DFT results

| crystal | space group | case | theory | remark | result |
|---|---|---|---|---|---|
| HfFeIr6 | Fm-3m | - | DFT-PBEsol | not the ground state | density of states within about 0.2 eV of the Fermi level 1.056 states/eV per atom; spin polarisation near the Fermi level 30.28 %; largest spin moment on one atom 2.418 μB |
| Y3RhZn2 | P4/mmm | - | DFT-r2SCAN | doubtful | density of states within about 0.2 eV of the Fermi level 0.676 states/eV per atom |
| Sc6O | P-31m | - | DFT-PBEsol | - | density of states within about 0.2 eV of the Fermi level 1.466 states/eV per atom |
| L21 Co2FeGa | - | - | DFT-PBEsol | - | density of states within about 0.2 eV of the Fermi level 0.290 states/eV per atom; mean Fermi velocity 5.889 10⁵ m/s; spin polarisation near the Fermi level 48.18 %; shear modulus (Hill average) 95.63 GPa; Young's modulus (Hill average) 249.9 GPa; elastic constant C11 283.4 GPa |
| Ag6Cu | R-3 | - | DFT-r2SCAN | - | density of states within about 0.2 eV of the Fermi level 0.255 states/eV per atom; shear modulus (Hill average) 28.04 GPa; Young's modulus (Hill average) 77.48 GPa; elastic constant C11 157.6 GPa; elastic constant C12 88.42 GPa; elastic constant C13 79.40 GPa |
| rock salt vanadium mononitride | - | under 8 GPa | HSEsol | - | density of states within about 0.2 eV of the Fermi level 0.598 states/eV per atom; mean Fermi velocity 6.289 10⁵ m/s |
| Nb2MnFeIr2Al2 | P-4m2 | - | DFT-HSE06 | - | density of states within about 0.2 eV of the Fermi level 0.124 states/eV per atom; spin polarisation near the Fermi level 84.25 %; largest spin moment on one atom 1.905 μB |
| Sr2FeCuP2 | P-6m2 | - | WC | not the ground state | density of states within about 0.2 eV of the Fermi level 0.709 states/eV per atom; spin polarisation near the Fermi level -75.92 %; largest spin moment on one atom 2.363 μB |
| TaW3 | Immm | biaxial ε∥ = -3%, (100) plane | LAK | - | density of states within about 0.2 eV of the Fermi level 0.350 states/eV per atom; mean Fermi velocity 7.917 10⁵ m/s |
| BaMn2In2 | I4/mmm | - | DFT-PBEsol | - | density of states within about 0.2 eV of the Fermi level 1.076 states/eV per atom; largest spin moment on one atom 3.864 μB |
| Ni5Si | P-62m | +1.5% uniaxial strain parallel to [11-20] | DFT-PBEsol | - | density of states within about 0.2 eV of the Fermi level 1.251 states/eV per atom; energy relative to the unstrained cell 1.619 meV/atom; uniaxial stress, positive in tension 3.341 GPa |
| HfTi2S2Se4 | P3m1 | - | DFT (LDA) | - | density of states within about 0.2 eV of the Fermi level 0.213 states/eV per atom |